Simulation summary

Within HSE06, RaCaScPO6 (space group F-43m) is found to have a volumetric mass density of 6.276 g/cm³, an average nearest-neighbour interatomic distance of 1.980 angstrom, a lattice constant a of 7.739 angstrom and an average of the 6 shortest interatomic distances from the P site of 1.740 angstrom.
C4H24F12N12Zr2 (space group P-1) was studied in RS-DDH (remark: doubtful: the cell may not be fully relaxed), where its calculated min. direct gap equals 9.419 eV.
Al2CaTe4 (space group P-42m) was studied in r²SCAN+rVV10, where its electron effective mass m* equals 0.23 m_0.
Within HSE06, KHBr2 (space group R-3m) is found to have an incompressibility of 9 GPa.
NiNbSi3 (space group Cmmm) was studied in r²SCAN, where its longest center-to-vertex distance in the Nb coordination polyhedron equals 3.358 angstrom.
Within PET-MAD-S 1.6 (machine-learned potential), YVIr2Sb2 (space group Pmn21) is found to have a lowest zone-center optical phonon frequency (negative if imaginary) of 48.21 cm⁻¹.
Within HSE06+D3, I2Br (space group C2) (uniaxial strain ε = -0.5% along [100]) (remark: doubtful: it relaxed to a cell whose proportions differ from the given one's by over 8%) is found to have a cell volume per atom of 45.4 Å³/atom.
GaSr2SiN (space group P21/m) was studied in PBEsol, where its calculated band-gap energy equals 0.00 eV.
Within PET-OMAD-S (machine-learned potential), In4GaAs4P (space group R3m) is found to have a lowest zone-center optical phonon frequency (negative if imaginary) of 31.20 cm⁻¹.
Within r²SCAN, Ni2CoFe4 (space group Fmm2) (ε_biax = +1% in the (001) plane) is found to have a cell volume per atom of 11.4 Å³/atom.
Sn4CuPt3Ba2 (space group P-4m2) (under an applied pressure of 1.5 GPa) was studied in HSEsol, where its cell volume per atom equals 22.9 Å³/atom.
Pd3CoIr4Sr8 (space group R3m) was studied in HSE06, where its calculated band-gap energy equals 0.00 eV.